Computed values

formula	case	functional	remark	E$_{seg}$ vs. interstitial solute in bulk Si (E$_{seg}$ < 0: segregation favored) [eV]
interstitial Cu at the Σ19 (331)[1-10] symmetric tilt grain boundary in diamond-cubic Si	most stable interstitial site, charge +1, one solute atom per 0.97 nm²	r²SCAN	not checked against measurements; no finite-size charge correction	-0.22